1. tetragonal SrNi₂SiGe (I4mm, No. 107): DFT (PBEsol) near-Fermi-level density of states (DOS, window half-width ≈ 0.2 eV) 0.623 states/eV per atom, Voigt–Reuss–Hill shear modulus 46.90 GPa, VRH Young's modulus 118.5 GPa, elastic stiffness coefficient c11 180.2 GPa, elastic stiffness coefficient c12 37.18 GPa, elastic stiffness coefficient c13 57.24 GPa
2. tetragonal intermetallic TiAg₂Al₅ (I4/mmm, No. 139): r2SCAN+rVV10 near-Fermi-level density of states (DOS, window half-width ≈ 0.2 eV) 0.237 states/eV per atom
3. B2 CoFe (Pm-3m, No. 221), +1.5% biaxial strain in the (110) plane: DFT (r2SCAN) near-Fermi-level density of states (DOS, window half-width ≈ 0.2 eV) 0.326 states/eV per atom, mean Fermi velocity ⟨v_F⟩ 6.819 10⁵ m/s, spin polarization P close to the Fermi level -19.97 %, maximum spin magnetic moment on a single atom 3.119 μ_B, local orbital moment on the most magnetic species 0.045 μ_B, strain energy 6.381 meV atom⁻¹; vs lab value: unstrained CoFe (Pm-3m): ordered moment 2.9 μB (for Fe, ordered alloy, neutron diffraction and magnetometer)
4. MoPt4Ni3 (I4/mmm): DFT (PBEsol) near-Fermi-level density of states (DOS, window half-width ≈ 0.2 eV) 1.352 states/eV per atom
5. orthorhombic GeSeTe (Immm, No. 71), at 3 GPa: SOGGA near-Fermi-level density of states (DOS, window half-width ≈ 0.2 eV) 0.271 states/eV per atom
6. InAg2Sn4 (C2/m): vdW-DF-cx near-Fermi-level density of states (DOS, window half-width ≈ 0.2 eV) 0.475 states/eV per atom
7. cubic BaAlBr₆ (barium aluminum bromide) (Fm-3m, No. 225), at 1.5 GPa: DFT (PBEsol) near-Fermi-level density of states (DOS, window half-width ≈ 0.2 eV) 1.163 states/eV per atom
8. trigonal BaCdCu₂P₂ (barium cadmium copper phosphide) (P-3m1, No. 164): rSCAN near-Fermi-level density of states (DOS, window half-width ≈ 0.2 eV) 0.118 states/eV per atom
9. tetragonal SrMnNiAs₂ (strontium manganese nickel arsenide) (I-4m2, No. 119): hybrid DFT (HSE06) (remark: doubtful) near-Fermi-level density of states (DOS, window half-width ≈ 0.2 eV) 0.259 states/eV per atom, spin polarization P close to the Fermi level 68.24 %, maximum spin magnetic moment on a single atom 3.881 μ_B
10. VCrPt6 (P-6m2): HISS (remark: doubtful: the cells may be in different spin or electronic states, so their differences needn't come from the stated change) near-Fermi-level density of states (DOS, window half-width ≈ 0.2 eV) 0.474 states/eV per atom
11. monoclinic Nb₃V₂Te₄ (niobium vanadium telluride) (Cm, No. 8), on the lattice of Ta2Nb3Te4: DFT (PBEsol) near-Fermi-level density of states (DOS, window half-width ≈ 0.2 eV) 0.810 states/eV per atom
12. orthorhombic intermetallic TiIr₂ (Cmmm, No. 65): r2SCAN+D3(BJ)-ATM near-Fermi-level density of states (DOS, window half-width ≈ 0.2 eV) 0.565 states/eV per atom
13. rhombohedral intermetallic Y₄Cu₂ZnGa (R-3m, No. 166): DFT-LDA near-Fermi-level density of states (DOS, window half-width ≈ 0.2 eV) 0.962 states/eV per atom
14. tetragonal Ca₂RhO₄ (calcium rhodium oxide) (I4/mmm, No. 139): DFT (r2SCAN) near-Fermi-level density of states (DOS, window half-width ≈ 0.2 eV) 0.287 states/eV per atom, spin polarization P close to the Fermi level -88.45 %, maximum spin magnetic moment on a single atom 0.652 μ_B
15. rhombohedral NaReF₆ (sodium rhenium fluoride) (R-3m, No. 166): DFT (PBEsol) (remark: doubtful: the average over energy may be far from the value at the Fermi level itself, and can even change the other way) near-Fermi-level density of states (DOS, window half-width ≈ 0.2 eV) 0.908 states/eV per atom
16. high-temperature cubic Ni₃Sn, at 16 GPa: DFT (r2SCAN) near-Fermi-level density of states (DOS, window half-width ≈ 0.2 eV) 0.606 states/eV per atom, mean Fermi velocity ⟨v_F⟩ 5.286 10⁵ m/s